Simulation summary

With r²SCAN, we obtain for rhombohedral Sr3ScMoO6 (R-3c, No. 167) a density of 5.35 g/cm3, a ΔE vs. competing phases of 60 meV/atom and an E_coh per atom of 5.88 eV per atom.

With r²SCAN, we obtain for Fe4GeO8 (P63mc) a shear modulus G of 70 GPa and a Young's modulus of 184 GPa.

With HSE, we obtain for rhombohedral MnZrO3 (R3c, No. 161) a HSE06 mean altermagnetic band splitting of 0.012 eV.

Calculations on Ca4Ru3VO14 (C2) with r2SCAN+U yield a magnetization M of 0.0 Bohr magnetons per atom.

Calculations on tetragonal Mn2FeZn (P4/mmm, No. 123) with r²SCAN yield a shear modulus G of 76 GPa and a Young's modulus of 188 GPa.

With r²SCAN, we obtain for monoclinic Y2TiN2 (C2, No. 5) a volume of 16 A^3/atom.

With r²SCAN, we obtain for BaZnW2Te6 (P2) a formation energy of -0.5 eV per atom.

Calculations on hexagonal Fe3GaSn2 (P6/mmm, No. 191) with r²SCAN yield a magnetization M of 0.0 Bohr magnetons per atom.

With r²SCAN, we obtain for trigonal Sc2WO6 (P-31m, No. 162) a density of 6.05 g/cm3, a ΔE vs. competing phases of 113 meV/atom and an E_coh per atom of 6.76 eV per atom.

Calculations on CsCuHfS3 (Cmcm) with r²SCAN yield a shear modulus G of 30 GPa and a Young's modulus of 73 GPa.

With r2SCAN+rVV10, we obtain for hexagonal Zn3HfS5 (P-6m2, No. 187) a volume of 21 A^3/atom.

Calculations on the (11-20) facet of hexagonal MgVMo3N6 (P-6c2, No. 188) with r²SCAN yield a surface energy σ of 2.4 J m⁻².